DFT results

crystal	space group	system	functional	remark	result	experimental value
Au₄V	I4/m, #87	-1.2% biaxial strain in the (110) plane	DFT-LDA	-	net magnetization 0.34 μB per atom	unstrained Au4V (I4/m): saturation moment per atom = 0.2 μB (approximate, one of several experimental values)
TiHfY₂O₇	Cm, #8	-2% biaxial strain in the (010) plane	rSCAN	-	calculated direct band gap 4.726 eV	-
PbSi₅N₈	F-43m, #216	-	HSE06@PBE	-	calculated direct band gap 3.678 eV	-
ordered FeTe₀.₅Se₀.₅	P4mm, #99	-	rVV10	not the ground state	V/N 20.5 A^3/atom	-
ordered NiGe₀.₂₅Si₀.₇₅	Pm, #6	+1.5% uniaxial strain along [001], other dimensions held	DFT (PBEsol)	-	calculated energy band gap 0.00 eV	-
NbTa₂VC₄	Pmm2, #25	-0.75% uniaxial strain along [100]	DFT-LDA	-	E_strained − E_unstrained 0.971 meV per atom; uniaxial stress (+ tensile, − compressive) -3.781 GPa	-
CaMgCl₄	-	two-dimensional structure	PBE+D3(BJ)	-	conduction band minimum below the vacuum level 3.05 eV	-
HfSiC₂	R3m, #160	+0.5% uniaxial strain along [1-100]	DFT (PBE)	without LO-TO splitting	top zone-centre optical mode 764 cm⁻¹	-
AlGaAsSb	I2₁2₁2₁, #24	-	PET-OMAD-S (machine-learned potential)	-	shear modulus (VRH average) 33.01 GPa; E_VRH 82.84 GPa; Poisson's ratio (Hill) 0.255; Vickers hardness (empirical model) 4.984 GPa; speed of sound (longitudinal, polycrystalline) 4.597 km/s; transverse elastic wave velocity in the polycrystal 2.636 km/s	-
Ti₂CaBaO₆	P4/mmm, #123	on the lattice of BaSrTi2O6	DFT (PBEsol)	-	calculated energy band gap 1.82 eV	-
Pt3Ni3GeSi2	Pm	-	r²SCAN+rVV10	-	density of states within about 0.2 eV of the Fermi energy 0.228 states/eV per atom	-
MnSe	R-3m, #166	-2% biaxial strain in the (0001) plane	HSE06 hybrid DFT	-	calculated energy band gap 2.24 eV	unstrained MnSe (NaCl type, Fm-3m): band gap = 2.5 eV